Calculated properties

Q: What does r²SCAN give for Hf₆AlP₂ (P-62m, no. 189)?
A: The density of states at the Fermi level with spin-orbit coupling is 0.23 per eV per atom and the E_coh (SOC) is 5.94 eV atom⁻¹.

Task: estimate the r²SCAN result for Sr₂Ir₂In (Immm, no. 71).
Answer: density of states at the Fermi level with spin-orbit coupling 0.49 per eV per atom

Q: What does r²SCAN give for HfZrTiIn (P4/nmm)?
A: The density of states at the Fermi level with spin-orbit coupling is 0.97 per eV per atom.

Q: What does r²SCAN give for TaV₃C₂ (Imma, no. 74)?
A: The density of states at the Fermi level with spin-orbit coupling is 0.65 per eV per atom and the E_coh (SOC) is 6.60 eV atom⁻¹.

Q: What does r2SCAN+rVV10 give for Y₆RhSb₂ (P-62m, no. 189)?
A: The density of states at the Fermi level with spin-orbit coupling is 0.49 per eV per atom.

Q: What does r²SCAN give for Sc₂NiIrIn₄ (Amm2, no. 38)?
A: The density of states at the Fermi level with spin-orbit coupling is 0.52 per eV per atom.

Q: What does r²SCAN give for CuHfTiS₄ (Imma, no. 74)?
A: The density of states at the Fermi level with spin-orbit coupling is 0.33 per eV per atom and the E_coh (SOC) is 5.20 eV atom⁻¹.

Q: What does r²SCAN give for HfCu₂Ga₂ (P4/nmm, no. 129)?
A: The density of states at the Fermi level with spin-orbit coupling is 0.36 per eV per atom.